Computed values

Crystal & Symmetry & System & Theory & Conduction-band effective mass [mₑ] \\
\hline
orthorhombic AlGaPAs & Pmm2 & periodic 3/3 multilayer & GLLB-SC & 0.32 \\
Sb2SSeI2 & Pmn21 & - & DFT (LDA) & 0.30 \\
cubic BaSrHfZrO$_6$ & F$\bar{4}$3m & periodic 1/1 multilayer & DFT-PBEsol & 0.47 \\
tetragonal Li$_3$PSe$_2$S$_2$ & P$\bar{4}$2m & periodic 2/2 multilayer & mBJ & 1.45 \\